First-principles data

Q: What does PBEsol give for Mo₄AlS₈ (I4̄m2) (remark: doubtful: the smearing may have much effect on the result)?
A: The spin polarisation near the Fermi level is -4.81 % and the largest spin moment on one atom is 0.097 μB.

Q: What does PBEsol give for Ge₂ScBiSeTe₄ (Cm)?
A: The formation energy is -0.4 eV per atom.

Q: What does PBE give for a neutral aluminum-site vacancy (VAl) (site 1 of 3) in Ga₄Al₃As₇ (Cm) (periodic cell with 42 atoms)?
A: The largest spin moment on one atom is 0.133 μB.

Task: estimate the PBE+D3(BJ) result for the (112̄0) CdZnS₂ surface (R3m) (t_film = 8.0 Å).
Answer: electron affinity 3.9 eV

Experiment gives PdFe (P4/mmm) an ordered moment of 2.9 μB (for Fe, neutron diffraction).
Task: estimate the PBE result for PdFe (R3̄m).
Answer: density of states within about 0.2 eV of the Fermi level 0.921 states/eV per atom, mean Fermi velocity 3.655 10⁵ m/s, spin polarisation near the Fermi level -69.41 % and largest spin moment on one atom 2.914 μB

Q: What does PBE give for the (110) zinc-blende gallium mononitride surface (t_film = 8.0 Å) (remark: doubtful: it includes the strain energy of another functional's geometry)?
A: The surface energy is 1.8 J/m².

Q: What does PET-OMat-S (machine-learned potential) give for the (110) surface of CsSc3Au2Te6 (C2/m) (8.0 Å film)?
A: The surface energy is 0.2 J/m².

Q: What does PBEsol give for the (001) SnGeO₄ surface (P4̄2₁m) (t_film = 6.1 Å)?
A: The ionization potential is 7.9 eV.